V2HgTlBr8 in No. 1 / r2SCAN+U+rVV10 / electron band mass 2.20 m0
RbKTcF6 in P-31c / r2SCAN meta-GGA / magnetization 0.22 T
Ga3CuTi4 in No. 123 / r2SCAN meta-GGA / avg. Bader charge (Ti) 1.01 e / avg. Bader charge (Cu) -1.13 e / avg. Bader charge (Ga) -0.97 e
Sn2AgLiS4 in No. 42 / HSE06 hybrid DFT / calculated Eg (with SOC) 0.00 eV